First-principles data

Within PBE with spin-orbit coupling, by independent particles and with the shift to HSE06's gap, at long wavelengths, Ag₂MgF₄ in I4/mmm, no. 139 (gap: HSE06, wavelength: 589, thickness: 500) is found to have a static refractive index (independent-particle approximation with spin-orbit coupling) of 1.67 and an independent-particle birefringence in the long-wavelength limit including SOC of 0.025.
Tl(BF₄)F₂ in P2₁, no. 4 (gap: HSE06, wavelength: 589, thickness: 500) was studied in r²SCAN with spin-orbit coupling, by independent particles and with the shift to HSE06's gap, at long wavelengths, where its static refractive index (independent-particle approximation with spin-orbit coupling) equals 1.56 and its independent-particle birefringence in the long-wavelength limit including SOC equals 0.062.